Computed values

compound & space group & case & method & result \\
\hline
MgCdPt$_2$In$_2$ & #115 & - & PET-OMAD-S (machine-learned potential) & volume 21.1 A^3/atom \\
HfSnS4 & P-3m1 & on the lattice of HfTiS4 & LDA & calculated direct gap E$_g$,dir 1.107 eV \\
Cd$_5$HgZn$_2$S$_8$ & #156 & - & GLLB-SC & calculated direct gap E$_g$,dir 1.722 eV \\
Nb$_6$IrRh & #200 & - & SCAN+rVV10 & volume 16.8 A^3/atom \\
HfTiW$_4$ & #216 & - & r²SCAN & volume 17.7 A^3/atom \\
Cu$_2$Ni$_3$Sn$_2$ & #166 & - & r2SCAN+rVV10 & volume 13.6 A^3/atom \\
LuAgSSe & #166 & biaxially strained by +1.5% in the (11$\bar{2}$0) plane & PBEsol & volume 21.8 A^3/atom \\
Cd$_2$HgZnSe$_4$ & #156 & - & PBEsol & formation enthalpy -0.48 eV/atom \\